Formula	Space group	System	Theory	Theoretical band gap [eV]	experiment
Al3As3Si3SeS2	P31m	-	r²SCAN+rVV10	1.26	-
PdNi2Al	P4/mmm	at p = 2.5 GPa	WC	0.00	-
wurtzite BeS	P63mc	at 4.5 GPa	AM05	3.35	BeS (F-43m) at ambient pressure: band gap = 5.5 eV
BaSrPd2As2	P-3m1	-	HSE06	0.00	-
ZnHgIn2F10	P-1	-	SG4	2.25	-
Y4Sc2WO12	P1	-	PBEsol	3.27	-
NbIrLi	P-62m	-	r²SCAN	0.00	-
ZrHf3Al2C2	P3m1	on the lattice of ZrNb3Al2C2	HSE06	0.00	-